First-principles data

| Compound | Case | Functional | Remark | Ionization energy [eV] |
|---|---|---|---|---|
| ordered WS0.5Se1.5 | 2D sheet | PBEsol+SOC | doubtful | 5.22 |
| ordered Ga0.5Al0.5Te | 2D sheet | PBEsol+SOC | doubtful | 5.23 |